Simulation summary

L10 PdZn [P4/mmm]
functional: PET-OMAD-S (machine-learned potential)
formation energy per atom: -0.58 eV atom⁻¹

Y2BiSbO8 [Cmmm, No. 65]
functional: DFT-LDA
formation energy per atom: -2.51 eV atom⁻¹

RbLiWO4 [I-4]
functional: HSE06 hybrid DFT
formation energy per atom: -2.26 eV atom⁻¹

Ga3Al2N4P [R3m, No. 160]
functional: SevenNet-l3i5 (machine-learned potential)
formation energy per atom: -0.68 eV atom⁻¹

MgAu2Sn [P4/mmm]
functional: rSCAN
formation energy per atom: -0.26 eV atom⁻¹

In7P2As5 [R3m, No. 160]
functional: DFT-LDA
remark: doubtful: it includes the strain energy of another functional's geometry
formation energy per atom: -0.19 eV atom⁻¹

SrMg2P2O8 [P-3]
functional: MACE-MPA-0 (machine-learned potential)
formation energy per atom: -2.89 eV atom⁻¹

Sr3AsBr3 [Pm-3m, No. 221]
functional: PET-OMat-S (machine-learned potential)
formation energy per atom: -1.93 eV atom⁻¹

CsKLiBi [R3m, No. 160]
functional: HSE06 hybrid DFT
formation energy per atom: -0.43 eV atom⁻¹

Cu2STe [R3m, No. 160]
functional: r2SCAN meta-GGA
formation energy per atom: -0.15 eV atom⁻¹

Au3VSe4 [P-43m, No. 215]
functional: r2SCAN meta-GGA
formation energy per atom: -0.28 eV atom⁻¹

Ce2AuZnSi2 [P-6m2, No. 187]
functional: HSE06 hybrid DFT
remark: doubtful
formation energy per atom: -1.04 eV atom⁻¹

Os2N [P63/mmc, No. 194]
functional: r²SCAN+rVV10
formation energy per atom: 0.70 eV atom⁻¹

Sn2Ge5Pb [R3m]
functional: HSE06 hybrid DFT
formation energy per atom: 0.16 eV atom⁻¹

ZrTa2AlC2 [P63/mmc]
functional: HSE06 hybrid DFT
remark: doubtful: it includes the strain energy of another functional's geometry
formation energy per atom: -0.80 eV atom⁻¹

TiMoPtNi [Pmmm, No. 47]
functional: GGA-PBEsol
formation energy per atom: -0.44 eV atom⁻¹

InAlB2Sb4 [Pmm2]
functional: PET-MAD-S 1.6 (machine-learned potential)
formation energy per atom: 0.25 eV atom⁻¹

Cs2K2OAt2 [I4/mmm, No. 139]
functional: HSE06 hybrid DFT
formation energy per atom: -1.47 eV atom⁻¹

Mg8Sn3Ge [Pm-3m, No. 221]
functional: PET-OMAD-S (machine-learned potential)
formation energy per atom: -0.22 eV atom⁻¹

Sn3Te4 [R-3m, No. 166]
functional: r²SCAN+rVV10
formation energy per atom: -0.25 eV atom⁻¹

Pt6AuAs [Fm-3m, No. 225]
functional: r2SCAN meta-GGA
formation energy per atom: 0.04 eV atom⁻¹

Mg2VO4 [C2/m, No. 12]
functional: r2SCAN meta-GGA
formation energy per atom: -2.73 eV atom⁻¹

SnPb4Ge5 [R3m]
functional: AM05
remark: doubtful: it includes the strain energy of another functional's geometry
formation energy per atom: 0.24 eV atom⁻¹

Ti2GeSSe5 [P3m1, No. 156]
functional: r2SCAN meta-GGA
remark: doubtful: it includes the strain energy of another functional's geometry
formation energy per atom: -0.93 eV atom⁻¹

Ag2ZnGeS4 [I-42m, No. 121]
functional: MS-B86bl
formation energy per atom: -0.27 eV atom⁻¹
expt.: Ag2ZnGeS4 (phase not stated): formation enthalpy = -0.5816 eV/atom (298.15 K, from equilibrium with GeS, Ge and ZnS, extrapolated from about 500 K, EMF of galvanic cells)

Mg2Hg2TeSe3 [Cm]
functional: GGA-PBEsol
formation energy per atom: -0.63 eV atom⁻¹

La2IrTe [R-3m, No. 166]
functional: PET-OMat-S (machine-learned potential)
formation energy per atom: -1.16 eV atom⁻¹

AuAgSn4 [P2/m]
functional: GGA-PBEsol
formation energy per atom: -0.08 eV atom⁻¹

CdZn5Se6 [R3m, No. 160]
functional: r²SCAN+rVV10
formation energy per atom: -0.79 eV atom⁻¹

LaAgZnSb2 [P3m1, No. 156]
functional: MS2
remark: doubtful: it includes the strain energy of another functional's geometry
formation energy per atom: -0.52 eV atom⁻¹

Ga3PO7 [R3m, No. 160]
functional: r²SCAN+rVV10
formation energy per atom: -2.26 eV atom⁻¹

Ba2CN2BrCl [Cm, No. 8]
functional: DFT-LDA
formation energy per atom: -1.93 eV atom⁻¹